DFT results

* transition state for the gas-phase ligand-exchange reaction TaBr5 + SiH2Cl2 → TaHBr4 + SiHBrCl2, singlet reaction channel: ωB97X-D3(BJ) bond-breaking Ta···Br distance 2.69 Å, MBO of the breaking Ta–Br bond 0.55, bond-breaking Si···H distance 1.68 Å, MBO of the breaking Si–H bond 0.43, forming Ta–H bond length 1.87 Å, Mayer bond order of the incipient Ta···H bond 0.46
* InGaZnO4 (amorphous, low density, 4.75 g/cm³), O atom (bonded to 1 In and 2 Ga at 1.83 to 2.29 Å), pristine structure from quench run 8: HSE06 on r2SCAN geometries (remark: such values missed their lab check; a learned potential made the glass) electric quadrupole coupling constant C_Q of the O-17 nucleus -5.02 MHz
* amorphous SiO2 with 2.1 OSiMe3 and 2.1 OH per nm², O atom (in C2H4O2; bonded to C, and to Si of the surface) of reacted acetic acid (turned into C3H7O2 (with CH3 from the slab, on Si)), adsorption density 0.69 nm⁻²: HSE06 ΔSCF on r2SCAN+rVV10 geometries (remark: its lab check passed, but had no case like this; one small patch, and a learned potential made the glass; the surface is metastable, as it has a lower form; other products may be lower) O 1s XPS binding energy referred to the vacuum level of the surface before adsorption and calibrated to a single measured peak 536.51 eV, XPS chemical shift of O 1s from the substrate component -1.04 eV
* (2×1) Si(001) with H termination everywhere else, band of the Si-Cl stretch of Cl bonded to Si (mixed with the motion of the slab's own bonds; one mode per cell) at the reacting site before the step Cl* + H* → HCl(g) (with one atom from each of two neighbouring top atoms that aren't dimerised (SiH-Cl and GeH-H); each site atom also has an outer H), cell area 2.4 nm²: DFT (PBEsol) vibrational frequency in the harmonic approximation 521 cm⁻¹
* Ta on Zr's site beside an adatom of H in free-standing monolayer 1T-ZrS2: r2SCAN+rVV10 (remark: not checked against measurements) E_bind for neutral pair from neutral constituents (positive means attraction) 0.17 eV
* the gas-phase ion-pair formation e⁻ + SnBrI2 → SnBrI⁺ + I⁻ + e⁻: r2SCAN-D4//ωB97X-D3(BJ) (remark: not checked against measurements) thermochemical threshold at 0 K 7.06 eV
* the reaction TaCl5* + AlH2* → TaCl4* + AlH2Cl* on Al-terminated Al3Ta(110): harmonic transition-state theory on optB88-vdW//rev-vdW-DF2 (remark: the same calculation in rev-vdW-DF2 missed its lab check on barriers) log10 of the forward rate coefficient in s⁻¹ per surface site at 200 °C, for unit coverages of the reactants 11.6, log10 of the forward rate coefficient in s⁻¹ per surface site at 300 °C, for unit coverages of the reactants 11.7, log10 of the forward rate coefficient in s⁻¹ per surface site at 400 °C, for unit coverages of the reactants 11.8
* Ga2O3 in the amorphous phase, O atom (bonded to 3 Ga at 1.83 to 1.95 Å) (the lower in coupling of 2 such), pristine structure from quench run 1: HSE06 on r2SCAN geometries (remark: such values missed their lab check; a learned potential made the glass) electric quadrupole coupling constant C_Q of the O-17 nucleus -4.86 MHz
* H_i near the SiO2/Si0.75Ge0.25(001) interface, Si0.75Ge0.25 coherently strained to Si, 0.9 Å into the Si0.75Ge0.25 from interface 2, 2 Si neighbours at charge +1, 1 Si at charge -1: TASK (remark: one site in one model; a metastable level in HSE06; the same calculation in HSE06 missed its lab check) thermodynamic charge-state transition energy (+1/0) from the valence band top of Si0.75Ge0.25 0.57 eV, thermodynamic charge-state transition energy (0/-1) from the valence band top of Si0.75Ge0.25 0.29 eV
* an O dangling bond (backed by three Hf) near the interface of amorphous HfO2 on monolayer WS2, 1.5 Å into the amorphous HfO2 from interface 2: TASK (remark: one site in one model; shallow levels aren't counted) most stable charge state from VBM to CBM of ML WS2 -1 e
* amorphous mixed oxide of indium, gallium and zinc in the atomic proportions 2:2:1, In atom (bonded to 6 O; to 5 O without the defect; 2.90 Å from the defect) at interstitial H (charge -1; as a hydroxyl; nearest metals Zn at 2.4 Å, Zn at 2.5 Å, In at 2.8 Å, In at 2.9 Å and In at 2.9 Å): LAK on r2SCAN geometries (remark: such values missed their lab check, which had only other elements; a learned potential made the glass; metals trap two of the electrons, and in HSE06 such forms are almost never as stable as charge +1; includes a lasting rearrangement of the glass) ¹¹⁵In NMR quadrupolar coupling parameter C_Q -188 MHz
* unimolecular decomposition HfCl2(NH3)⁻ → Cl⁻ + HfCl(NH3) in vacuum: ωB97M-V//ωB97X-D3(BJ) (remark: not checked against measurements) ΔE_diss(0 K) 1.95 eV
* ion-pair production in the gas phase (e + WSF → WS⁺ + F⁻ + e): ωB97M-V//ωB97X-D3(BJ) (remark: not checked against measurements) thermochemical threshold at 0 K 10.25 eV
* gaseous MoO(OH)2, name: dihydroxooxomolybdenum: ωB97X-D3(BJ) (remark: a ground state's spin is unsure) Mo Hirshfeld charge 0.81 e, partial charge (Hirshfeld) of the lone O on central Mo -0.37 e, net charge of each hydroxo group from Hirshfeld population analysis -0.22 e, Hirshfeld Nα − Nβ for the Mo atom 1.83, Hirshfeld spin population on the terminal O atom bonded to the central Mo -0.02, Hirshfeld spin population ρs of each hydroxo group 0.09
* adsorbed cyclo-CHCHCHCHCHCHCHCH on the (111) surface of copper: optB88-vdW//rev-vdW-DF2 (remark: the same calculation in rev-vdW-DF2 missed its lab check on binding energies) harmonic free energy of adsorption at 10 Pa and 200 °C -0.38 eV, harmonic free energy of adsorption at 10 Pa and 300 °C -0.11 eV, harmonic free energy of adsorption at 10 Pa and 400 °C 0.16 eV
* otherwise H-covered GaN(0001)-2×2 with N adatoms, reaction SiH3* + H* → SiH4(g) (recombinative desorption) at an adatom and the nearest rest atom (N-SiH3 and Ga-H), 1.05 nm² cell: transition-state theory on HSE06-D3(BJ)//r2SCAN+rVV10 (remark: r2SCAN+rVV10 missed its lab check on barriers; the products lie above the transition state) base-10 logarithm of the barrier-crossing rate constant in s⁻¹ at 700 °C -3.2, base-10 logarithm of the barrier-crossing rate constant in s⁻¹ at 900 °C -0.4, base-10 logarithm of the barrier-crossing rate constant in s⁻¹ at 1100 °C 1.5
* gas-phase reaction Rh(MeCp)(chd) → Rh(cyclo[CH2CHCHCHCHCH]) + cyclo[C(CH3)CHCH2CHCH], chd: 1,3-cyclohexadiene: RPBE//PBE0-D3(BJ) (remark: not checked against measurements; a ground state's spin is unsure) ΔHr(T = 298 K) 268.4 kJ/mol
* adlayer of iPr-dad on Si-terminated NiSi2(111), 1.54 nm² cell, iPr-dad: 1,4-diisopropyl-1,4-diazabutadiene: rev-vdW-DF2 (remark: the surface itself rearranges; a forced packing, past saturation) Φ at 2.6 adsorbates per nm² 3.43 eV, mean Bader charge per adsorbate at 2.6 per nm² -1.33 e, Φ at 3.3 adsorbates per nm² 2.75 eV, mean Bader charge per adsorbate at 3.3 per nm² -1.24 e
* AlHBr2 on Al-terminated gamma-TiAl(110): rev-vdW-DF2 (remark: this method missed its lab check) adsorption energy ΔE_ads (exothermic negative) -2.10 eV, energy of formation from Al(s), HBr(g) and H2(g) -3.75 eV
* the reaction iPr-amd* → CH3CH(CH3)NCCH3* + CH3CH(CH3)N* on Si-terminated CoSi2(111), iPr-amd: N,N'-diisopropylacetamidinate: RPBE//rev-vdW-DF2 (remark: not checked against measurements) reaction energy at infinite separation of the adsorbed species -0.36 eV
* clean Si(001)-2×1, reaction P (adatom) + Si (top layer) → P (top layer) + Si (adatom) (incorporation of an adatom), 2.36 nm² cell: r2SCAN+rVV10 bond length averaged over the P adatom's bonds to the host lattice 2.28 Å, average bond length between P in the topmost layer and the host atoms 2.30 Å
* amorphous In-Zn oxide (In:Zn = 1:1), O atom (of a hydroxyl; neighbours Zn at 2.14 Å (which has 4 O), In at 2.19 Å (5 O), In at 2.23 Å (6 O); H at 1.022 Å; 1.02 Å from the defect) at interstitial H (charge -1; as a hydroxyl; nearest metals Zn at 2.5 Å, In at 2.6 Å, In at 2.7 Å, Zn at 2.8 Å and In at 2.8 Å): HSE06 on r2SCAN geometries (remark: such values missed their lab check; a learned potential made the glass; it may ionize in a larger cell; metals trap two of the electrons, and in HSE06 such forms are almost never as stable as charge +1; includes a lasting rearrangement of the glass) electric quadrupole coupling constant C_Q of the O-17 nucleus -2.64 MHz, asymmetry parameter of the nuclear quadrupole interaction 0.89
* MoSi2(110) surface step HCN(a) → CN(a) + H(a) (tetragonal phase, Mo/Si-terminated): r2SCAN+rVV10//rev-vdW-DF2 (remark: not checked against measurements) reaction energy at infinite separation of the adsorbed species 1.01 eV
* TiN(100) clean surface, reaction RuCp2 → Ru(C5H5)* + C5H5* (dissociative adsorption), 1.16 nm² surface cell: r2SCAN+rVV10 (remark: the saddle covers only a later part of the step) net charge of the reacting Ti atom from Bader analysis of the transition state 1.87 e, net charge of the reacting Ru atom from Bader analysis of the transition state 0.13 e
* Ge [Fd-3m], under a constant hydrostatic tension of 2 GPa, in tension along [111], other stresses relaxed, stress and strain counted from the hydrostatic state: DFT (r2SCAN) ε_trans along [1-10] at ε_axial = +1% -0.1 %, ε_trans along [1-10] at ε_axial = +2.5% -0.2 %, ε_trans along [1-10] at ε_axial = +5% -0.4 %, ε_trans along [1-10] at ε_axial = +7.5% -0.5 %, ε_trans along [1-10] at ε_axial = +10% -0.7 %, ε_trans along [1-10] at ε_axial = +12.5% -0.7 %
* amorphous mixed oxide of indium, gallium and zinc in the atomic proportions 1:1:2, In atom (bonded to 5 O; 3.95 Å from the defect) at interstitial H (charge -1; as a hydroxyl; nearest metals Zn at 2.3 Å, Zn at 2.4 Å, In at 2.5 Å, Ga at 2.6 Å and Ga at 2.8 Å): DFT (r2SCAN) (remark: such values missed their lab check, which had only other elements; a learned potential made the glass; it may ionize in a larger cell; metals trap two of the electrons, and in HSE06 such forms are almost never as stable as charge +1; the sign means little, as η is near 1) ¹¹⁵In NMR quadrupolar coupling parameter C_Q -134 MHz, asymmetry parameter of the nuclear quadrupole interaction 0.97
* amorphous mixed oxide of indium, gallium and zinc in the atomic proportions 3:1:2, O atom (bonded to 2 In and 1 Zn; 3.18 Å from the defect) at interstitial H (charge -1; as H on metal; nearest metals Zn at 1.7 Å, Zn at 1.7 Å, In at 3.0 Å, In at 3.2 Å and Ga at 3.3 Å): DFT (r2SCAN) (remark: not checked against measurements; a learned potential made the glass; the structure isn't a minimum in HSE06; usually not the lowest form at this charge; includes a lasting rearrangement of the glass; without the cell's charged background, about 0.2 eV higher per unit of positive charge; with the core hole its sign may differ) initial-state O 1s core-level binding energy shift relative to the O average in the defect-free film -1.07 eV, O 1s BE shift (initial state only, same atom, defective minus pristine) -0.36 eV
* zircon-type HfSiO4, substitutional lanthanum impurity at the hafnium site (La_Hf), most stable geometry for each charge state: hybrid DFT (HSE06) (remark: the supercell may bias an open shell's anisotropy; not checked against measurements) formation energy relative to the unstrained crystal at -1.5% hydrostatic volume strain, defect charge 0 404 meV, formation energy relative to the unstrained crystal at +1.5% hydrostatic volume strain, defect charge 0 -398 meV, strain-induced shift in formation energy under -2% in-plane biaxial strain on (001), charge state q = 0 666 meV, strain-induced shift in formation energy under +2% in-plane biaxial strain on (001), charge state q = 0 -594 meV, formation energy at -1% strain under [100] uniaxial stress relative to the unstrained crystal, charge state 0, energetically most favourable orientation 139 meV, formation energy at +1% strain under [100] uniaxial stress relative to the unstrained crystal, charge state 0, energetically most favourable orientation -161 meV
* CF3 + Cl⁺ + 2e⁻ channel in the electron ionization of gas-phase CF3Cl: PBE0-D3(BJ)//ωB97X-D3(BJ) thermochemical threshold at 0 K 16.59 eV
* hexagonal Ru [P6_3/mmc], unsupported (0001) film with a thickness of 2.99 nm, made, 14-atomic-layer-thick film: PBEsol on rescaled r2SCAN geometries (remark: not checked against measurements) per-atom excess energy E_exc vs. bulk (0 K) 0.170 eV atom⁻¹, excess energy per unit nominal surface area at 0 K 3.04 J/m^2
* bare W(110) surface, reaction MoCp2H2 → MoH(C5H5)2* + H* (MoCp2H2 = bis(cyclopentadienyl)dihydridomolybdenum) at a full inhibitor layer of (dimethylamino)trimethylsilane (bound by SiMe3(NMe2) → SiC5H14N* + ½ H2; 2.0 per nm²), in-plane cell area 1.48 nm², pressure of the gas 10 Pa: transition-state theory on r2SCAN+rVV10 (remark: not checked against measurements; from a constrained structure, not a true saddle; the inhibitors move aside, over an unknown barrier; the top may be a constrained point on the way into the layer; with estimated vibrations) Arrhenius activation energy referenced to the adsorbed state at 250 °C 1.05 eV, log10 of the attempt frequency for reaction from the adsorbed state in s⁻¹ at 250 °C 12.1, log10 k_fwd (k_fwd in s⁻¹, adsorbed reactant) at 250 °C 2.0, log10 kr (reverse reaction, kr in s⁻¹) at 250 °C -2.9, log10 of the reactive sticking coefficient at 250 °C -10.2
* BNB adsorbed on the Mo (110) facet: rev-vdW-DF2 d_min(B–Mo), adsorbate B to surface Mo 2.12 Å, d_min(N–Mo), adsorbate N to surface Mo 2.31 Å, r(B–N) within the adsorbate 1.38 Å